Calculated properties

Task: estimate the scalar-relativistic r²SCAN result for an isolated pair of neutral Se and Kr atoms (lowest electronic state found, spin-unrestricted).
Answer: net number of unpaired spins at a separation of 0.7 Å 0.00, net number of unpaired spins at a separation of 0.8 Å 0.00, net number of unpaired spins at a separation of 0.9 Å 0.00, net number of unpaired spins at a separation of 1 Å 0.00, net number of unpaired spins at a separation of 1.1 Å 0.00 and net number of unpaired spins at a separation of 1.2 Å 0.00

Task: estimate the DFT-r2SCAN result for S on O's site next to a vacancy of O in alpha-quartz SiO2 (P3221) (net spin 1 μB at charge +1 and 0 μB at charge 0, in a metastable form at charge 0) (remark: one charge is never the lowest (negative U); from an extrapolated curve; such barriers missed their lab check, and real ones can be far lower).
Answer: classical thermal barrier for hole capture from the 1D configuration-coordinate model, starting charge state 0 1.80 eV

Task: estimate the r²SCAN+rVV10 result for the reaction In-O + H2O → In-OH + H-O of one molecule with one In-O bond in amorphous InGaZnO4 (at one 2.09 Å bond picked as typical, with the attacked In bonded to 5 O, and the leaving O to 1 Ga, 1 Zn and 1 In at angles of 102° and 137° to the bond) (remark: a learned potential made the glass; other bonds change too; rough, as the saddle's unstable mode wasn't resolved; the attacked bond doesn't fully break).
Answer: zero-point correction to E_TS, with the free gas and the empty glass as reference 0.10 eV

Task: estimate the PBEsol with spin-orbit coupling result for 2D In2Se3 (monolayer, structure type α-In2Se3) (with -2% biaxial strain applied, after relaxing an initially polar structure, 4-fold metal sites below 6-fold metal sites) (remark: not checked against measurements; another form is lower than the polar one).
Answer: zone-center VBM energy with the top-side vacuum level set to zero -6.106 eV and conduction band minimum at Γ relative to the top vacuum level -5.351 eV

Task: estimate the DFT-r2SCAN result for a vacant Al site complexed with Al-site In in wurtzite AlN (P6_3mc) (in the energetically most favorable arrangement on its migration route) (remark: a rival form or path lies close; not checked against measurements).
Answer: lowest principal value of the defect elastic dipole, q = -3, Fermi energy at the valence-band maximum (expansion positive) -5.9 eV, elastic dipole tensor, middle principal component, q = -3, E_F at VBM, positive if the defect expands the lattice 33.5 eV and largest principal elastic dipole component, q = -3, Fermi level referenced to and set at the VBM (positive sign for lattice dilation) 33.5 eV

Q: What does r²SCAN+rVV10 give for the reaction Si-C + H2S → Si-SH + H-C of one molecule with one Si-C bond in amorphous SiCN:H with a hydrogen content of 39 at.% (simulation cell Si36N22C28H54) (at one 1.89 Å bond picked for a low transition state and for a low product, with the attacked Si bonded to 1 H, 1 N and 2 C, and the leaving C to 1 H and 3 Si at angles of 90°, 110° and 146° to the bond) (remark: this method missed its lab check on reaction energies; the glass is a bond-switching model)?
A: The reaction free energy (25 °C, 1 bar of each gas) is -1.10 eV, the reaction free energy (400 °C, 1 bar of each gas) is -0.50 eV and the reaction free energy (900 °C, 1 bar of each gas) is 0.26 eV.

Q: What does PBE0-D3(BJ) on r²SCAN+rVV10 geometries give for one HF molecule in organosilicate glass (SiCOH) with one methyl group to three Si (modelled as Si30C10O55H30) (at one cell's lowest site, centred 2.27 Å from the nearest atom of the undisturbed glass, closest contact H to O 1.67 Å) (remark: not checked against measurements; the glass is a bond-switching model)?
A: The dissolution energy (referenced to the free gas, negative if favorable) is -0.44 eV.

Task: estimate the scalar-relativistic Hartree-Fock result for an isolated pair of neutral O and Sr atoms (lowest electronic state found, spin-unrestricted) (remark: unlike r2SCAN's).
Answer: net number of unpaired spins at a separation of 0.5 Å 0.00

Task: estimate the ωB97X-D3(BJ) result for the gas-phase oxidative addition Ir(EtCp) + Si2H6 → Ir(EtCp)(SiH3)2.
Answer: internuclear distance R(Si–Si) of the broken bond in the product structure 3.17 Å, Si–Si Mayer bond order in the product (cleaved bond) 0.10, length of the newly formed Ir–Si bond in the product 2.35 Å, Mayer's bond order for the new iridium-silicon bond in the reaction product 0.99 and Ir Hirshfeld charge (product) 0.07 e

Task: estimate the optB88-vdW//rev-vdW-DF2 result for the reaction 5/8 Mo3Si(s) + SiH2Cl2(g) → 3/8 Mo5Si3(s) + 1/2 SiCl4(g) + H2(g) (remark: not checked against measurements).
Answer: reaction energy (electronic) -0.36 eV, free energy of reaction, ΔG_r, at 200 °C and a partial pressure of 1 bar for each gas -0.55 eV, free energy of reaction, ΔG_r, at 300 °C and a partial pressure of 1 bar for each gas -0.58 eV and free energy of reaction, ΔG_r, at 400 °C and a partial pressure of 1 bar for each gas -0.62 eV

Task: estimate the detailed balance with unit sticking on optB88-vdW//rev-vdW-DF2 result for Al(N(CH3)2)(C2H5)2 adsorbed on Al-terminated Al3Ti(110) (remark: the same calculation in rev-vdW-DF2 missed its lab check on binding energies; some starts fell apart, so it may be short-lived).
Answer: log₁₀ of the desorption rate coefficient in s⁻¹ at 200 °C -0.3, log₁₀ of the desorption rate coefficient in s⁻¹ at 300 °C 3.0 and log₁₀ of the desorption rate coefficient in s⁻¹ at 400 °C 5.4

Task: estimate the DFT-r2SCAN result for a Mo interstitial in TaC (Fm-3m).
Answer: Bader charge on Mo 0.64 e, local magnetic moment on Mo 0.0 Bohr magnetons, trace of the relaxation volume tensor 26.6 Å^3, d_min(Mo-C) 1.99 Å and d_min(Mo-Ta) 2.23 Å

Task: estimate the DD-r²SCAN result for a substitutional Pt atom in diamond cubic Si (most stable configuration of each charge state) (remark: the spin is unsure).
Answer: relaxation volume in charge state -1 with the Fermi level at the valence band maximum -1.8 Å^3, Ω_rel for q = -1 with E_F at the conduction-band minimum 0.9 Å^3, min. slope of formation energy vs. (001) biaxial tensile strain across orientational variants of the defect, q = -1, E_F = VBM -108 meV/%, max. slope of formation energy vs. (001) biaxial tensile strain across orientational variants of the defect, q = -1, E_F = VBM 75 meV/%, strain sensitivity of the defect formation energy under [110] uniaxial tensile stress, signed minimum over orientations (q = -1, Fermi level at VBM) -97 meV/% and upper limit over orientations of the formation energy vs. tensile strain slope, uniaxial stress along [110], charge -1, Fermi energy at the valence band edge 35 meV/%

Task: estimate the RPBE result for the (331)[1-10] symmetric tilt boundary (Σ19) in a bcc niobium bicrystal (remark: the same calculation in r2SCAN missed its lab check; may depend on the cell's size).
Answer: γ_GB 1.103 J/m2

Task: estimate the a collision-limit estimate on PBE0-D3(BJ) result for the gas-phase reaction AlEt3(OMe2) → AlEt3 + Me2O (remark: not checked against measurements).
Answer: log10 k_∞ (s⁻¹), upper bound, 200 °C 9.3, log10 k_∞ (s⁻¹), upper bound, 300 °C 10.8 and log10 k_∞ (s⁻¹), upper bound, 400 °C 11.9

Task: estimate the DFT-r2SCAN result for oxygen vacancy in amorphous indium–zinc oxide (In:Zn atomic ratio 1:3) (N = 153 atoms, sample 4) (remark: a learned potential made the glass; not checked against measurements; the RPA puts such levels lower in energy).
Answer: thermodynamic (+2/0) level measured downwards from the conduction band minimum, with the site optimized separately for each charge state -0.49 eV